DFT results

Q: What does rev-vdW-DF2 give for the reaction TaCp(NH)* → Ta(Cp)* + NH* on N-terminated ε-TaN(10-11) (remark: this method missed its lab check; no saddle was found on the path)?
A: The energy of the proposed path's top above the adsorbed reactant is 0.51 eV.

Task: estimate the r²SCAN+rVV10//rev-vdW-DF2 result for the reaction Al(CH3CH(CH2)CH3)3I* → Al(CH3CH(CH2)CH3)2I* + CH3CH(CH2)CH3* on Al/Cu-terminated η2-CuAl(001) (axes b < c < a) (remark: the same calculation in rev-vdW-DF2 missed its lab check; no saddle was found on the path).
Answer: energy of the proposed path's top above the adsorbed reactant 0.63 eV

Task: estimate the RPBE//rev-vdW-DF2 result for the transfer of one iodine atom from adsorbed Mo(NH₂)I₄ to the Mo/N-terminated β-Mo₂N(001) surface to leave adsorbed Mo(NH₂)I₃ (remark: close to its periodic image, so may depend on the cell's size; no saddle, as the path falls straight to the products; the top lies below the separated reactants or products).
Answer: energy of the proposed path's top above the adsorbed reactant -0.11 eV

Task: estimate the rev-vdW-DF2 result for the dissociation of adsorbed TiCl into adsorbed Ti and Cl on the Al-terminated Al₃Ti(110) surface precovered with 5.7 Al(CH₃) per nm² (surface cell area 1.4 nm²) (remark: this method missed its lab check on clean surfaces' barriers; the layer has a lower arrangement that the search missed; the search may have missed a lower arrangement of the layer; no saddle, and the path may rise further).
Answer: energy of the proposed path's top above the adsorbed reactant 1.00 eV

Q: What does r²SCAN+rVV10//rev-vdW-DF2 give for the reaction SiFI* → SiF* + I* on Si/Ti-terminated Ti5Si3(0001) (remark: the same calculation in rev-vdW-DF2 missed its lab check; run without spin, with rev-vdW-DF2's change with spin added; the program warned about an electronic state; the barrier may be far too high, as the top wasn't joined to the reactant; no saddle, as the path falls straight to the products)?
A: The energy of the proposed path's top above the adsorbed reactant is 0.77 eV.

Q: What does optB88-vdW//rev-vdW-DF2 give for the reaction Ru(CH2CHCHCH2)(CO)3* → Ru(CO)3* + CH2CHCHCH2* on Ru(0001) precovered with 10.1 H per nm² (1.59 nm² cell) (remark: the same calculation in rev-vdW-DF2 missed its lab check on clean surfaces' barriers; a ligand is bound by another atom than usual; the barrier may be too high, as the path starts above the reactants' lowest state; the search may have missed a lower arrangement of the layer; no saddle was found on the path)?
A: The energy of the proposed path's top above the adsorbed reactant is 0.76 eV.

Q: What does r²SCAN+rVV10//rev-vdW-DF2 give for the reaction Si₃H₈* → SiH₃SiH₂* + SiH₃* on Si-terminated CoSi₂(111) precovered with 6.3 CH₂CHCH₂ per nm² (surface cell area 1.12 nm²) (remark: the same calculation in rev-vdW-DF2 missed its lab check on clean surfaces' barriers; the surface itself rearranges; the search may have missed a lower arrangement of the layer; no saddle, and the path may rise further)?
A: The energy of the proposed path's top above the adsorbed reactant is 2.91 eV and the energy of the proposed path's top relative to the gas-phase reactant is 2.47 eV.

Q: What does RPBE//rev-vdW-DF2 give for the reaction Al(N(CH3)2)(CH3)2* → Al(N(CH3)2)(CH3)* + CH3* on Al-terminated D023-ZrAl3(110) (remark: no saddle, as the path falls straight to the products; the top lies below the separated reactants or products)?
A: The energy of the proposed path's top above the adsorbed reactant is -0.04 eV and the energy of the proposed path's top relative to the gas-phase reactant is -0.83 eV.

Q: What does r²SCAN+rVV10//rev-vdW-DF2 give for the reaction MoH2Cp2* → MoH2(Cp)* + (Cp)* on Mo(111) (remark: the same calculation in rev-vdW-DF2 missed its lab check; an adsorbate's ring lies on the surface, and has nearly left its metal; the barrier may be far too high, as the path may not begin at the reactant's lowest pose; it probably has a faster way to split; no saddle, as the path falls straight to the products)?
A: The energy of the proposed path's top above the adsorbed reactant is 1.34 eV.

Task: estimate the RPBE//rev-vdW-DF2 result for the reaction Al(CH3)2Cl* → Al(CH3)Cl* + CH3* on Al/Rh-terminated RhAl(110) precovered with 15.8 Rh per nm² (1.01 nm² cell) (remark: an adsorbed state may be short-lived; it may split as it lands; no saddle, as the path falls straight to the products; the top lies below the separated reactants or products).
Answer: energy of the proposed path's top above the adsorbed reactant -0.11 eV

Q: What does optB88-vdW//rev-vdW-DF2 give for the reaction O3* → O2* + O* on Ir(211) precovered with 1.8 CH2CHCH2 per nm² (1.09 nm² cell) (remark: the same calculation in rev-vdW-DF2 missed its lab check on clean surfaces' barriers; a stray imaginary mode, so a lower structure may lie near; an adsorbed state may be short-lived; it may split as it lands; no saddle, as the path falls straight to the products; the top lies below the separated reactants or products)?
A: The energy of the proposed path's top above the adsorbed reactant is -0.01 eV.

Q: What does rev-vdW-DF2 give for the elementary step HI* → H* + I* on F/Rh(111) (F precoverage 11.9 nm⁻²) (surface cell area 1.01 nm²) (remark: this method missed its lab check on clean surfaces' barriers; an adsorbed state may be short-lived; no saddle, as the path falls straight to the products)?
A: The energy of the proposed path's top above the adsorbed reactant is 0.07 eV.

Q: What does rev-vdW-DF2 give for loss of the ethylcyclopentadienyl ligand from adsorbed Al(N(CH₃)₂)2(EtCp), giving Al(N(CH₃)₂)2* and EtCp*, on Al-terminated NiAl(100) (remark: this method missed its lab check; an adsorbate's ring lies on the surface, and has nearly left its metal; the barrier may be far too high, as the path may not begin at the reactant's lowest pose; an earlier saddle may be higher; no saddle was found on the path)?
A: The energy of the proposed path's top above the adsorbed reactant is 0.52 eV.